Calculated properties

Task: estimate the r2SCAN+SOC result for Sc5Sb4Se (space group Immm, No. 71).
Answer: density of states within about 0.2 eV of the Fermi level 0.261 states/eV per atom

Q: What does MS-B86bl give for the (001) surface of ZrMoSi (space group Pnma) (12.3 Å film)?
A: The density of states within about 0.2 eV of the Fermi level is 0.584 states/eV per atom.

Q: What does PBEsol give for CoPtCu (110) (space group P4mm, No. 99) (7.6 Å film)?
A: The density of states within about 0.2 eV of the Fermi level is 0.791 states/eV per atom, the spin polarisation near the Fermi level is -52.12 % and the largest spin moment on one atom is 1.921 μB.

Q: What does r2SCAN give for Mn3Fe4 (space group I4/mmm, No. 139)?
A: The density of states within about 0.2 eV of the Fermi level is 0.721 states/eV per atom, the spin polarisation near the Fermi level is 36.66 % and the largest spin moment on one atom is 2.753 μB.

Task: estimate the HSE06 result for a (101)-oriented film of Sc3Ru2Pt (about 12 Å thick ({310} on the underlying cubic axes), with Rh for the outermost Ru) (remark: doubtful).
Answer: density of states within about 0.2 eV of the Fermi level 0.362 states/eV per atom

Q: What does PBEsol give for MgTiAu4 (space group P4/mmm, No. 123)?
A: The density of states within about 0.2 eV of the Fermi level is 0.729 states/eV per atom, the shear modulus (Hill average) is 28.01 GPa, the Young's modulus (Hill average) is 78.89 GPa, the elastic constant C11 is 151.7 GPa, the elastic constant C12 is 151.2 GPa and the elastic constant C13 is 115.4 GPa.

Q: What does WC give for a (10-11)-oriented film of Ni2AuIn4 (about 7 Å thick (on the ordered crystal's own axes), with Sn for the outermost In) (remark: doubtful)?
A: The density of states within about 0.2 eV of the Fermi level is 0.574 states/eV per atom.

Task: estimate the PBEsol result for Cu3Au-type PtNi3 (111) (6.2 Å film).
Answer: density of states within about 0.2 eV of the Fermi level 1.844 states/eV per atom, spin polarisation near the Fermi level -70.53 %, largest spin moment on one atom 0.791 μB, magnetocrystalline anisotropy (positive for an easy axis) 0.213 meV/atom, magnetocrystalline anisotropy per area of the film (positive for an easy axis) 1.823 mJ/m² and orbital moment of the most magnetic element 0.034 μB

Q: What does vdW-DF give for ScHfCuGa (110) (space group F-43m, No. 216) (6.9 Å film)?
A: The density of states within about 0.2 eV of the Fermi level is 1.080 states/eV per atom and the largest spin moment on one atom is 0.000 μB.

Task: estimate the PBEsol result for Rh4Co (space group R-3m).
Answer: density of states within about 0.2 eV of the Fermi level 1.283 states/eV per atom, spin polarisation near the Fermi level -9.34 % and largest spin moment on one atom 1.721 μB

Task: estimate the r2SCAN+rVV10 result for Fe3Pt4Ni2 (100) (space group C2/m, No. 12) (11.8 Å film).
Answer: density of states within about 0.2 eV of the Fermi level 0.688 states/eV per atom and spin polarisation near the Fermi level -54.69 %

Task: estimate the GAM result for an atomically thin sheet of 4Ha-TaSe2 (2 layers).
Answer: density of states within about 0.2 eV of the Fermi level 0.785 states/eV per atom

Q: What does r2SCAN-L give for an atomically thin sheet of SiTe (space group R-3m, No. 166) (3 layers)?
A: The density of states within about 0.2 eV of the Fermi level is 0.115 states/eV per atom.

Task: estimate the HSE06 result for ordered Hf0.8Ti0.2C (100) (space group I4/m, No. 87) (14.4 Å film) (remark: doubtful).
Answer: density of states within about 0.2 eV of the Fermi level 0.073 states/eV per atom

Q: What does PBEsol give for Ta2Au (space group Fmmm)?
A: The density of states within about 0.2 eV of the Fermi level is 0.612 states/eV per atom and the mean Fermi velocity is 5.136 10⁵ m/s.

Task: estimate the r2SCAN+rVV10 result for LaRhNiSnAs (100) (space group P4/nmm, No. 129) (4.3 Å film).
Answer: density of states within about 0.2 eV of the Fermi level 0.660 states/eV per atom

Task: estimate the r2SCAN+SOC result for MgHfSb (001) (space group P4/nmm, No. 129) (22.0 Å film).
Answer: density of states within about 0.2 eV of the Fermi level 0.334 states/eV per atom

Task: estimate the r2SCAN result for Y2CuGe6 (010) (space group Amm2, No. 38) (8.0 Å film).
Answer: density of states within about 0.2 eV of the Fermi level 0.335 states/eV per atom

Task: estimate the PBEsol result for PdCuZnAl (110) (space group F-43m, No. 216) (6.3 Å film) (remark: doubtful: the k-mesh, or the interpolation on it, may be too coarse).
Answer: density of states within about 0.2 eV of the Fermi level 0.356 states/eV per atom

Task: estimate the PBEsol result for MgTi4N5 (space group Immm, No. 71).
Answer: density of states within about 0.2 eV of the Fermi level 0.313 states/eV per atom

Q: What does WC give for TiTa2Ru4Al (11-20) (space group R-3m, No. 166) (4.3 Å film)?
A: The density of states within about 0.2 eV of the Fermi level is 0.614 states/eV per atom.

Q: What does PBEsol+SOC give for CrAl3 (space group P6_3/mmc, No. 194)?
A: The density of states within about 0.2 eV of the Fermi level is 0.491 states/eV per atom, the largest spin moment on one atom is 2.245 μB and the largest orbital moment on one atom, in size is 0.011 μB.

Task: estimate the r2SCAN result for Zr2BN (space group Cmcm).
Answer: density of states within about 0.2 eV of the Fermi level 0.279 states/eV per atom

Task: estimate the PBEsol result for the (100) surface of Sc3Zn7Ga2 (space group C2/m) (8.5 Å film).
Answer: density of states within about 0.2 eV of the Fermi level 0.665 states/eV per atom

Task: estimate the HSE06 result for the (110) surface of YZrZn2 (space group P4/mmm) (4.8 Å film).
Answer: density of states within about 0.2 eV of the Fermi level 0.953 states/eV per atom

Q: What does PBEsol give for Mo4Rh5Zn (110) (space group P4/mmm, No. 123) (3.9 Å film)?
A: The density of states within about 0.2 eV of the Fermi level is 0.999 states/eV per atom.

Task: estimate the r2SCAN result for the (100) surface of EuZn2Sn2 (space group P4/nmm) (4.5 Å film) (remark: doubtful).
Answer: density of states within about 0.2 eV of the Fermi level 0.685 states/eV per atom and spin polarisation near the Fermi level 32.16 %

Task: estimate the r2SCAN+SOC result for Ba2N2F (010) (space group C2/c, No. 15) (6.2 Å film).
Answer: density of states within about 0.2 eV of the Fermi level 0.572 states/eV per atom

Q: What does HSE06 give for Sn5Se6 (010) (space group C2/m, No. 12) (6.1 Å film) (remark: doubtful)?
A: The density of states within about 0.2 eV of the Fermi level is 0.171 states/eV per atom.

Q: What does vdW-DF2 give for Zr6SiSb2 (space group P-62m, No. 189)?
A: The density of states within about 0.2 eV of the Fermi level is 0.447 states/eV per atom.

Q: What does r2SCAN give for Mg2Pd3Sb (11-20) (space group P-3m1, No. 164) (9.1 Å film)?
A: The density of states within about 0.2 eV of the Fermi level is 0.328 states/eV per atom.

Q: What does LDA (VWN) give for MoPd2 (0001) (space group R-3m, No. 166) (6.7 Å film)?
A: The density of states within about 0.2 eV of the Fermi level is 1.102 states/eV per atom.